We ran hybrid DFT (HSE06) on the sulfur-boron pair (S(Ge)–B(Ge)) in Ge (at the measured lattice, charge 0, spin 1/2, about Cs symmetry, nucleus: Ge with 3 Ge at 2.42 to 2.43 Å, with the most spin) (remark: the isotropic part lacks core polarization) and found that its ⁷³Ge isotropic HF parameter a is -183 MHz and its ⁷³Ge anisotropic hf coupling A_aniso (A∥ = A_iso + 2A_aniso) is -22.1 MHz.
When sulfur incorporated on the oxygen sublattice (S(O)) in hexagonal GeO2 (charge +1, spin 1/2, about C1 symmetry, nucleus: Ge with 3 O at 1.72 Å and 1 S at 2.26 Å, 2.26 Å from the atom with the most spin, mean of 2 alike) is calculated with r²SCAN on HSE06 geometries (remark: a lower, rearranged state exists; the isotropic part lacks core polarization), the ⁷³Ge isotropic HF parameter a is 8.75 MHz and the ⁷³Ge anisotropic hf coupling A_aniso (A∥ = A_iso + 2A_aniso) is 0.56 MHz.